Calculated properties

BiSbTe3, neutral point defect Te(Bi) in a sheet, supercell size: 20 atoms, reference: pure elements
functional: revPBE+D3(BJ)
remark: doubtful: it includes the strain energy of another functional's geometry
defect formation energy: 1.30 eV

tetragonal Ca4Bi2O (I4/mmm), (100) facet, slab thickness = 7.1 Å
functional: GGA-PBEsol
work function: 3.52 eV

monoclinic InGa5Se6 (Cm)
functional: PET-OMat-S+D3(BJ) (machine-learned potential)
shear modulus (Hill average): 17.81 GPa
Young's modulus (Hill average): 44.70 GPa
Poisson's ratio (Hill average): 0.255

monoclinic Li3Co2VO6 (C2/m), neutral point defect Va(Li) (site 2 of 2), supercell size: 24 atoms, reference: pure elements
functional: GGA-PBEsol
defect formation energy: 1.97 eV